Relaxed structures from a DFT study of V on Si's site at the perfect 60° dislocation in Si (Fd-3m)

They can include metastable forms and reference structures, such as a clean host or a free molecule. Learned potentials proposed many of the starting structures, and made any amorphous part.

The defect in the dipole's cell (Si575V, charge -1, net moment 2 μB), relaxed in r2SCAN:
576
Lattice="18.2425 -18.9558 -1.0481 21.6862 18.9558 0.6063 0 0 15.3992" pbc="T T T"
Si 23.841 -0.402 -0.19
Si 17.626 -2.761 -0.064
Si 19.828 -16.203 0.013
Si 22.11 -15.396 0.024
Si 20.055 -6.717 0.049
Si 22.268 -5.918 0.046
Si 15.476 -3.597 0.005
Si 22.115 -3.552 -0.039
Si 24.33 -2.738 -0.02
Si 15.487 -15.437 0.071
Si 15.646 -13.085 0.137
Si 22.282 -13.029 0.072
Si 17.851 -12.251 0.09
Si 24.553 -12.263 0.111
Si 17.897 -9.891 0.107
Si 24.601 -9.869 0.107
Si 20.108 -9.081 0.081
Si 13.501 -6.832 0.146
Si 26.851 -6.64 0.116
Si 15.643 -5.95 0.087
Si 29.111 -3.287 0.116
Si 11.29 -3.179 0.144
Si 13.547 -9.151 0.178
Si 26.855 -9.067 0.164
Si 29.099 -5.745 0.176
Si 11.348 -9.881 0.346
Si 10.882 -0.93 0.33
Si 31.535 -2.6 0.37
Si 32.156 -0.26 0.44
Si 9.124 -6.145 0.482
Si 38.782 -0.43 0.519
Si 34.462 0.405 0.529
Si 6.908 -6.788 0.601
Si 9.134 -3.858 0.588
Si 34.952 2.732 0.731
Si 4.973 -2.743 0.757
Si 30.823 3.866 0.914
Si 33.043 6.769 0.89
Si 5.419 -0.407 0.971
Si 7.695 0.314 1.038
Si 1.129 0.414 0.977
Si 30.825 6.146 1.027
Si 8.397 2.621 1.133
Si 28.604 9.859 1.135
Si 28.702 3.095 1.324
Si 10.839 3.291 1.339
Si 10.843 5.745 1.294
Si 26.476 6.756 1.286
Si 13.087 9.061 1.312
Si 26.416 9.092 1.278
Si 24.294 13.065 1.346
Si 29.268 0.801 1.443
Si 24.487 3.557 1.443
Si 17.679 5.91 1.426
Si 24.317 5.913 1.366
Si 13.094 6.635 1.356
Si 19.891 6.706 1.421
Si 19.836 9.069 1.396
Si 15.34 9.864 1.373
Si 22.048 9.872 1.368
Si 22.089 12.232 1.394
Si 15.384 12.259 1.374
Si 17.656 13.02 1.415
Si 24.441 15.418 1.42
Si 15.623 2.724 1.489
Si 22.325 2.744 1.52
Si 17.833 3.545 1.505
Si 17.818 15.388 1.467
Si 20.1 16.185 1.479
Si 13.971 -0.459 1.671
Si 20.543 -0.414 1.714
Si 27.258 -0.308 1.722
Si 16.111 0.387 1.657
Si 22.722 0.404 1.721
Si 18.759 -3.566 1.877
Si 25.557 -3.495 1.939
Si 14.373 -2.809 1.924
Si 20.944 -2.76 1.864
Si 16.528 -16.244 1.975
Si 18.764 -15.401 1.95
Si 18.939 -13.041 2.004
Si 21.176 -12.234 1.998
Si 21.227 -9.866 2.006
Si 16.806 -9.095 2.038
Si 23.464 -9.075 2.021
Si 16.743 -6.742 2.012
Si 23.428 -6.695 1.983
Si 18.927 -5.926 1.966
Si 25.664 -5.88 2.019
Si 12.358 -3.905 2.047
Si 27.81 -2.626 1.988
Si 14.6 -12.257 2.075
Si 14.623 -9.921 2.099
Si 27.978 -9.917 2.108
Si 30.231 -6.614 2.129
Si 12.434 -6.188 2.124
Si 32.517 -5.875 2.249
Si 10.241 -9.162 2.308
Si 32.64 -3.487 2.288
Si 10.228 -6.862 2.368
Si 34.98 -2.762 2.357
Si 35.484 -0.431 2.444
Si 31.362 0.707 2.44
Si 5.859 -5.963 2.549
Si 8.113 -2.95 2.549
Si 37.756 0.377 2.463
Si 5.923 -3.634 2.649
Si 34.001 3.627 2.688
Si 10.835 -0.896 2.776
Si 31.796 2.979 2.789
Si 34.083 5.955 2.786
Si 2.175 -0.398 2.903
Si 4.46 0.412 2.939
Si 8.555 -0.666 2.959
Si 4.955 2.746 2.996
Si 29.724 6.839 2.988
Si 29.699 9.139 3.042
Si 7.298 3.47 3.06
Si 7.424 5.861 3.092
Si 27.571 6.015 3.213
Si 9.711 6.603 3.195
Si 11.964 9.907 3.217
Si 25.32 9.91 3.2
Si 25.343 12.245 3.247
Si 12.147 2.625 3.319
Si 27.653 3.68 3.332
Si 14.286 5.876 3.301
Si 21.016 5.913 3.348
Si 16.52 6.691 3.338
Si 23.206 6.714 3.294
Si 16.479 9.07 3.306
Si 23.143 9.071 3.28
Si 18.718 9.857 3.321
Si 18.765 12.225 3.336
Si 21.003 13.026 3.329
Si 19 2.748 3.449
Si 25.561 2.778 3.396
Si 14.395 3.493 3.378
Si 21.186 3.556 3.428
Si 21.174 15.386 3.393
Si 23.414 16.222 3.373
Si 12.683 0.304 3.498
Si 17.222 -0.423 3.623
Si 19.387 0.4 3.611
Si 26.102 0.474 3.634
Si 23.932 -0.398 3.663
Si 15.487 -3.601 3.85
Si 22.113 -3.554 3.81
Si 17.635 -2.766 3.792
Si 24.33 -2.744 3.83
Si 19.831 -16.201 3.864
Si 15.49 -15.436 3.916
Si 22.108 -15.39 3.873
Si 22.28 -13.026 3.921
Si 17.856 -12.252 3.941
Si 20.109 -9.083 3.93
Si 20.055 -6.718 3.896
Si 15.643 -5.955 3.942
Si 22.268 -5.921 3.894
Si 11.213 -2.997 3.857
Si 15.649 -13.08 3.98
Si 24.551 -12.261 3.958
Si 17.898 -9.891 3.957
Si 24.599 -9.869 3.955
Si 26.854 -9.072 4.014
Si 26.846 -6.648 3.969
Si 29.098 -5.764 4.031
Si 29.097 -3.315 3.981
Si 13.552 -9.181 4.057
Si 13.514 -6.87 4.051
Si 11.345 -9.902 4.201
Si 31.525 -2.654 4.214
Si 9.133 -6.094 4.321
Si 32.157 -0.34 4.344
Si 6.916 -6.749 4.446
Si 9.127 -3.795 4.413
Si 38.794 -0.438 4.377
Si 34.464 0.399 4.38
Si 4.996 -2.745 4.622
Si 34.95 2.733 4.583
Si 33.031 6.746 4.744
Si 1.118 0.418 4.824
Si 30.818 3.794 4.787
Si 5.514 -0.419 4.863
Si 30.815 6.091 4.871
Si 7.862 0.292 4.977
Si 8.428 2.627 4.994
Si 28.599 9.899 4.986
Si 10.848 5.749 5.148
Si 26.437 6.843 5.099
Si 26.399 9.157 5.11
Si 10.854 3.298 5.198
Si 24.305 5.937 5.22
Si 13.098 6.637 5.207
Si 13.089 9.062 5.163
Si 19.835 9.071 5.246
Si 15.343 9.859 5.225
Si 22.049 9.873 5.215
Si 22.089 12.235 5.244
Si 15.389 12.25 5.228
Si 24.301 13.057 5.199
Si 15.612 2.725 5.335
Si 28.731 2.973 5.296
Si 24.453 3.583 5.307
Si 17.675 5.909 5.276
Si 19.89 6.706 5.27
Si 17.659 13.012 5.267
Si 17.826 15.376 5.321
Si 24.455 15.415 5.28
Si 20.102 16.18 5.33
Si 22.305 2.75 5.368
Si 17.829 3.541 5.353
Si 13.839 -0.502 5.493
Si 20.552 -0.414 5.545
Si 16.006 0.376 5.49
Si 22.718 0.408 5.531
Si 27.263 -0.323 5.641
Si 18.762 -3.571 5.73
Si 20.945 -2.761 5.713
Si 16.531 -16.241 5.824
Si 18.767 -15.404 5.802
Si 23.421 -6.702 5.834
Si 18.933 -5.929 5.817
Si 12.287 -3.736 5.811
Si 25.545 -3.507 5.791
Si 14.375 -2.811 5.762
Si 27.793 -2.642 5.849
Si 18.94 -13.044 5.857
Si 14.609 -12.278 5.929
Si 21.176 -12.238 5.851
Si 21.224 -9.87 5.858
Si 16.808 -9.096 5.889
Si 23.462 -9.082 5.873
Si 16.749 -6.741 5.863
Si 12.387 -6.061 5.94
Si 25.656 -5.889 5.873
Si 14.637 -9.951 5.958
Si 27.978 -9.916 5.96
Si 30.232 -6.618 5.986
Si 10.244 -9.142 6.148
Si 32.519 -5.881 6.102
Si 32.643 -3.495 6.148
Si 10.22 -6.839 6.207
Si 34.984 -2.766 6.206
Si 35.49 -0.436 6.301
Si 37.763 0.378 6.314
Si 31.384 0.655 6.298
Si 5.874 -5.951 6.408
Si 8.174 -2.947 6.423
Si 29.099 0.883 6.394
Si 5.967 -3.62 6.514
Si 34.017 3.622 6.549
Si 34.088 5.949 6.637
Si 2.144 -0.396 6.742
Si 31.827 2.943 6.652
Si 4.414 0.422 6.754
Si 4.95 2.75 6.84
Si 29.716 6.856 6.816
Si 8.757 -0.722 6.917
Si 7.295 3.483 6.902
Si 7.421 5.869 6.939
Si 29.704 9.155 6.876
Si 27.51 6.175 7.032
Si 9.71 6.607 7.045
Si 27.579 3.894 7.094
Si 23.2 6.73 7.148
Si 23.141 9.083 7.134
Si 11.965 9.905 7.07
Si 25.324 9.912 7.066
Si 25.355 12.249 7.106
Si 12.152 2.594 7.178
Si 25.568 2.792 7.227
Si 14.395 3.483 7.232
Si 14.285 5.869 7.154
Si 21.015 5.915 7.199
Si 16.52 6.687 7.192
Si 16.478 9.068 7.161
Si 18.717 9.856 7.174
Si 18.762 12.224 7.192
Si 21 13.022 7.182
Si 21.163 15.383 7.247
Si 23.398 16.22 7.218
Si 18.994 2.747 7.299
Si 21.178 3.556 7.281
Si 17.215 -0.42 7.437
Si 12.748 0.278 7.424
Si 19.39 0.399 7.438
Si 23.823 -0.402 7.497
Si 25.963 0.44 7.461
Si 17.626 -2.761 7.635
Si 19.827 -16.205 7.721
Si 22.108 -15.399 7.728
Si 20.052 -6.721 7.749
Si 22.263 -5.924 7.746
Si 15.476 -3.597 7.705
Si 22.108 -3.559 7.66
Si 24.316 -2.738 7.677
Si 15.502 -15.441 7.773
Si 15.651 -13.088 7.839
Si 22.28 -13.032 7.775
Si 17.854 -12.253 7.792
Si 24.552 -12.267 7.812
Si 17.897 -9.893 7.808
Si 24.599 -9.873 7.808
Si 20.107 -9.084 7.782
Si 13.501 -6.832 7.846
Si 26.846 -6.647 7.82
Si 15.643 -5.95 7.786
Si 29.097 -3.307 7.835
Si 11.291 -3.175 7.843
Si 13.547 -9.15 7.876
Si 26.853 -9.073 7.866
Si 29.097 -5.759 7.884
Si 11.347 -9.879 8.043
Si 10.883 -0.927 8.029
Si 31.533 -2.64 8.066
Si 9.124 -6.139 8.183
Si 32.214 -0.334 8.222
Si 6.908 -6.777 8.303
Si 9.135 -3.853 8.288
Si 38.769 -0.43 8.254
Si 34.493 0.389 8.253
Si 34.972 2.722 8.434
Si 4.972 -2.743 8.458
Si 30.804 3.848 8.602
Si 33.038 6.771 8.583
Si 5.418 -0.407 8.672
Si 7.694 0.313 8.739
Si 1.122 0.411 8.695
Si 30.822 6.133 8.698
Si 29.041 0.934 8.847
Si 8.397 2.621 8.833
Si 28.597 9.873 8.837
Si 28.639 3.184 9.003
Si 10.84 3.291 9.039
Si 10.843 5.745 8.994
Si 26.431 6.833 8.997
Si 13.089 9.059 9.014
Si 26.395 9.147 8.989
Si 24.296 13.061 9.048
Si 24.454 3.586 9.138
Si 17.681 5.911 9.128
Si 24.296 5.938 9.071
Si 13.096 6.634 9.056
Si 19.893 6.707 9.123
Si 19.837 9.07 9.098
Si 15.342 9.863 9.079
Si 22.049 9.873 9.07
Si 22.089 12.233 9.096
Si 15.384 12.259 9.09
Si 17.656 13.02 9.123
Si 24.441 15.415 9.121
Si 15.625 2.725 9.19
Si 22.306 2.75 9.219
Si 17.835 3.546 9.208
Si 17.815 15.387 9.187
Si 20.097 16.184 9.189
Si 13.974 -0.457 9.372
Si 20.527 -0.414 9.408
Si 27.178 -0.294 9.408
Si 16.115 0.388 9.358
Si 22.698 0.407 9.405
Si 18.756 -3.568 9.577
Si 25.547 -3.493 9.636
Si 14.374 -2.808 9.625
Si 20.94 -2.76 9.563
Si 16.517 -16.247 9.689
Si 18.756 -15.404 9.657
Si 18.935 -13.043 9.708
Si 21.173 -12.236 9.7
Si 21.225 -9.869 9.707
Si 16.801 -9.1 9.738
Si 23.462 -9.077 9.722
Si 16.74 -6.746 9.712
Si 23.424 -6.697 9.683
Si 18.924 -5.928 9.666
Si 25.657 -5.879 9.72
Si 12.36 -3.904 9.747
Si 27.787 -2.605 9.689
Si 14.588 -12.267 9.771
Si 14.618 -9.929 9.797
Si 27.977 -9.919 9.81
Si 30.228 -6.619 9.837
Si 12.435 -6.187 9.823
Si 10.242 -9.16 10.006
Si 32.508 -5.864 9.963
Si 32.613 -3.469 10.022
Si 31.129 0.7 10.035
Si 10.229 -6.86 10.067
Si 34.957 -2.754 10.07
Si 8.114 -2.949 10.249
Si 35.411 -0.417 10.22
Si 37.71 0.379 10.196
Si 5.859 -5.961 10.253
Si 5.925 -3.632 10.351
Si 31.785 2.923 10.446
Si 33.984 3.604 10.371
Si 10.837 -0.896 10.475
Si 34.07 5.935 10.474
Si 2.18 -0.401 10.61
Si 4.464 0.411 10.643
Si 8.557 -0.665 10.659
Si 4.956 2.745 10.699
Si 29.726 6.837 10.666
Si 29.702 9.138 10.732
Si 7.299 3.469 10.761
Si 7.424 5.86 10.793
Si 27.549 6.084 10.897
Si 9.711 6.602 10.896
Si 11.963 9.904 10.919
Si 25.315 9.923 10.924
Si 12.148 2.624 11.019
Si 27.627 3.774 11.016
Si 14.287 5.875 11.002
Si 16.522 6.689 11.041
Si 23.201 6.723 11.005
Si 16.481 9.069 11.011
Si 23.14 9.077 10.989
Si 18.719 9.856 11.024
Si 18.766 12.223 11.041
Si 25.341 12.254 10.961
Si 21.005 13.024 11.033
Si 25.56 2.797 11.065
Si 14.396 3.492 11.079
Si 21.187 3.557 11.135
Si 21.015 5.915 11.054
Si 21.175 15.384 11.099
Si 23.416 16.218 11.076
Si 12.685 0.304 11.199
Si 19.001 2.747 11.155
Si 17.225 -0.423 11.327
Si 23.899 -0.39 11.343
Si 19.391 0.4 11.316
Si 26.051 0.479 11.313
Si 22.114 -3.551 11.509
Si 17.635 -2.767 11.492
Si 24.328 -2.73 11.53
Si 19.829 -16.2 11.566
Si 15.454 -15.443 11.619
Si 22.106 -15.39 11.574
Si 22.279 -13.025 11.622
Si 17.843 -12.256 11.641
Si 20.105 -9.084 11.63
Si 20.054 -6.719 11.596
Si 15.64 -5.959 11.642
Si 22.267 -5.918 11.594
Si 15.487 -3.603 11.55
Si 11.214 -2.997 11.557
Si 15.632 -13.087 11.681
Si 24.55 -12.261 11.659
Si 17.893 -9.895 11.657
Si 24.598 -9.869 11.656
Si 26.85 -9.07 11.714
Si 13.511 -6.876 11.75
Si 26.841 -6.645 11.669
Si 29.086 -5.761 11.729
Si 29.08 -3.315 11.675
Si 13.545 -9.189 11.755
Si 11.339 -9.917 11.895
Si 31.463 -2.589 11.925
Si 9.134 -6.096 12.02
Si 6.919 -6.756 12.146
Si 9.127 -3.796 12.113
Si 38.788 -0.436 12.083
Si 31.808 -0.206 12.131
Si 34.253 0.424 12.115
Si 4.999 -2.745 12.324
Si 34.902 2.725 12.289
Si 30.827 3.751 12.443
Si 33.021 6.727 12.434
Si 1.115 0.419 12.525
Si 30.809 6.053 12.538
Si 5.522 -0.42 12.563
Si 7.867 0.292 12.676
Si 8.431 2.627 12.694
Si 28.606 9.89 12.683
Si 28.766 2.789 12.789
Si 10.849 5.749 12.848
Si 26.447 6.835 12.817
Si 26.406 9.153 12.829
Si 10.855 3.298 12.898
Si 24.312 5.934 12.926
Si 13.098 6.636 12.907
Si 13.089 9.061 12.864
Si 19.836 9.068 12.95
Si 15.341 9.862 12.926
Si 22.049 9.872 12.922
Si 22.091 12.233 12.948
Si 15.385 12.256 12.933
Si 24.301 13.059 12.91
Si 15.613 2.724 13.037
Si 24.475 3.579 12.993
Si 17.676 5.906 12.979
Si 19.89 6.703 12.976
Si 17.656 13.015 12.968
Si 17.817 15.38 13.025
Si 24.458 15.416 12.985
Si 20.097 16.181 13.031
Si 22.319 2.754 13.074
Si 17.83 3.538 13.058
Si 13.84 -0.504 13.194
Si 27.307 -0.236 13.22
Si 16.008 0.375 13.193
Si 22.729 0.413 13.234
Si 20.561 -0.412 13.255
Si 18.763 -3.57 13.43
Si 20.948 -2.76 13.413
Si 16.514 -16.24 13.52
Si 18.756 -15.403 13.499
Si 21.174 -12.235 13.549
Si 23.429 -6.69 13.533
Si 18.932 -5.929 13.517
Si 12.286 -3.739 13.51
Si 25.568 -3.468 13.486
Si 14.374 -2.813 13.462
Si 27.81 -2.567 13.528
Si 18.935 -13.042 13.555
Si 14.588 -12.287 13.629
Si 21.226 -9.866 13.557
Si 16.802 -9.1 13.589
Si 23.464 -9.073 13.572
Si 16.748 -6.744 13.562
Si 12.386 -6.065 13.639
Si 25.664 -5.864 13.573
Si 14.629 -9.959 13.658
Si 27.978 -9.913 13.658
Si 30.229 -6.612 13.68
Si 10.248 -9.151 13.845
Si 32.511 -5.857 13.796
Si 32.618 -3.461 13.836
Si 10.22 -6.846 13.906
Si 34.966 -2.75 13.899
Si 35.429 -0.411 13.967
Si 37.727 0.383 13.998
Si 5.876 -5.956 14.108
Si 8.175 -2.949 14.123
Si 5.969 -3.624 14.214
Si 30.828 0.75 14.17
Si 33.954 3.601 14.251
Si 34.064 5.93 14.336
Si 2.155 -0.395 14.433
Si 4.422 0.423 14.449
Si 31.754 2.912 14.365
Si 4.953 2.751 14.538
Si 29.762 6.835 14.504
Si 8.757 -0.724 14.617
Si 7.298 3.485 14.601
Si 7.423 5.871 14.638
Si 29.709 9.14 14.571
V 28.377 1.38 14.696
Si 27.581 6.103 14.706
Si 9.71 6.609 14.744
Si 27.652 3.792 14.761
Si 23.146 9.077 14.838
Si 11.964 9.91 14.767
Si 25.331 9.902 14.779
Si 25.358 12.243 14.814
Si 12.15 2.593 14.878
Si 25.598 2.765 14.911
Si 14.392 3.482 14.932
Si 14.283 5.868 14.854
Si 21.021 5.912 14.903
Si 16.517 6.685 14.89
Si 23.208 6.722 14.853
Si 16.477 9.066 14.858
Si 18.715 9.854 14.873
Si 18.762 12.221 14.888
Si 21 13.022 14.881
Si 21.166 15.382 14.942
Si 23.4 16.224 14.916
Si 19.001 2.746 15.002
Si 21.187 3.552 14.985
Si 17.22 -0.42 15.14
Si 12.746 0.276 15.123
Si 19.397 0.399 15.145
Si 26.007 0.382 15.12
